Computed values

Task: estimate the r2SCAN+rVV10//rev-vdW-DF2 result for the reaction Ti(N(CH3)2)4(g) + 2 SiCl4(g) + 2 H2(g) → TiSi2(s) + 4 CH3NCH2(g) + 8 HCl(g) (remark: this method missed its lab check, putting depositions too far uphill).
Answer: electronic reaction energy ΔE_r 11.89 eV, Gibbs free energy change at 200 °C for gaseous reactants and products each at 1 bar 6.26 eV, Gibbs free energy change at 300 °C for gaseous reactants and products each at 1 bar 5.22 eV and Gibbs free energy change at 400 °C for gaseous reactants and products each at 1 bar 4.18 eV

Q: What does DD-PBE0 give for N on O's site in amorphous In-Ga-Zn oxide (In:Ga:Zn = 3:1:1) (at an O site originally bonded to Ga at 1.83 Å, In at 2.07 Å, In at 2.20 Å) (remark: a learned potential made the glass; not checked against measurements, and a related check on crystals missed; a single hole may be bound too weakly; one site in one model)?
A: The effective correlation energy U_eff is 0.52 eV.

Task: estimate the HSE06 on r2SCAN+rVV10 geometries result for a substrate-free HfO2 film with a thickness of 4 cation layers, cut parallel to the (001) plane of the polar Pca21 crystal (polar axis c, with 2 H2O taken up on each face per 26 Å² cell) (remark: not checked against measurements; it may have no barrier to the lower form; sensitive to the arrangement of H; only metastable).
Answer: vacuum level difference between the polar faces (positive minus negative) -0.80 eV

Task: estimate the rev-vdW-DF2 result for the surface dissociation step C2H4* + * → CH2CH* + H* on Co/Si-terminated CoSi(100) (remark: this method missed its lab check).
Answer: transition-state energy relative to the adsorbed reactant 1.07 eV and apparent activation barrier, referenced to the gas-phase reactant -0.26 eV